With r2SCAN, we obtain for an In atom (bonded to 6 O and 1 H; to 5 O without the defect; 2.39 Å from the defect) at an O vacancy holding one H (charge -1; as H on metal; the missing O was bonded to 2 In and 1 Zn; nearest metals In at 1.6 Å, In at 1.8 Å, Zn at 2.2 Å, Zn at 2.6 Å and In at 3.4 Å) in reduced-density amorphous InGaZnO4 (ρ = 5.24 g cm⁻³) (remark: such values missed their lab check, which had only other elements; a learned potential made the glass; metals trap two of the electrons, and in HSE06 such forms are almost never as stable as charge +1) a ¹¹⁵In C_Q of -229 MHz and an asymmetry parameter of the nuclear quadrupole interaction of 0.68.
With r2SCAN+rVV10//rev-vdW-DF2, we obtain for HN(CH3)2 adsorbed on RhAl(110) exposing both Al and Rh atoms (remark: the same calculation in rev-vdW-DF2 missed its lab check) an adsorption energy (negative values indicate binding) of -1.21 eV and a reaction energy to form it from the gases CH4, NH3 and H2 of 0.90 eV.